DFT results

Task: estimate the r2SCAN result for the (010) VW4Si10 surface (Fmmm) (7.8 Å film).
Answer: near-Fermi-level density of states (DOS, window half-width ≈ 0.2 eV) 0.586 states/eV per atom

Task: estimate the PBEsol result for a (110) film of Y5Te (about 13 Å thick, with La for the outermost Y).
Answer: near-Fermi-level density of states (DOS, window half-width ≈ 0.2 eV) 1.457 states/eV per atom

Q: What does r2SCAN give for the (001) Ag3In surface (Pmmn) (5.1 Å film)?
A: The near-Fermi-level density of states (DOS, window half-width ≈ 0.2 eV) is 0.343 states/eV per atom.

Task: estimate the LDA result for a (001) film of Nb2W (about 10 Å thick, with Ta for the outermost Nb).
Answer: near-Fermi-level density of states (DOS, window half-width ≈ 0.2 eV) 1.123 states/eV per atom

Q: What does r2SCAN+SOC give for the (110) Pd8Au2Te surface (C2/m) (11.6 Å film)?
A: The near-Fermi-level density of states (DOS, window half-width ≈ 0.2 eV) is 0.755 states/eV per atom.

Task: estimate the r2SCAN result for a (001) film of ScZr2Fe (about 8 Å thick (on the ordered crystal's own axes), with Mn for the outermost Fe).
Answer: near-Fermi-level density of states (DOS, window half-width ≈ 0.2 eV) 1.232 states/eV per atom

Task: estimate the HSE06 result for the (10-10) ZrRuAl surface (P-62m) (21.0 Å film).
Answer: near-Fermi-level density of states (DOS, window half-width ≈ 0.2 eV) 0.509 states/eV per atom

Task: estimate the HISS result for Ti2NiAu (P4mm).
Answer: near-Fermi-level density of states (DOS, window half-width ≈ 0.2 eV) 0.462 states/eV per atom and average Fermi velocity 4.233 10⁵ m/s

Q: What does LDA give for the (10-10) surface of V3Mo3Sb2 (R32) (4.1 Å film)?
A: The near-Fermi-level density of states (DOS, window half-width ≈ 0.2 eV) is 0.886 states/eV per atom.

Q: What does HSE12s give for the (101) AgCu5Zn4 surface (P4/mmm) (5.7 Å film) (remark: doubtful: the k-mesh, or the interpolation on it, may be too coarse)?
A: The near-Fermi-level density of states (DOS, window half-width ≈ 0.2 eV) is 0.206 states/eV per atom.

Task: estimate the PBEsol result for the (100) BaRuZnP surface (P4/nmm) (7.9 Å film).
Answer: near-Fermi-level density of states (DOS, window half-width ≈ 0.2 eV) 0.547 states/eV per atom

Task: estimate the r2SCAN+D3(BJ)-ATM result for MgVN2 (R-3m).
Answer: near-Fermi-level density of states (DOS, window half-width ≈ 0.2 eV) 0.216 states/eV per atom, average Fermi velocity 2.093 10⁵ m/s, DOS spin polarization near E_F 71.68 % and maximum local spin moment 0.893 μB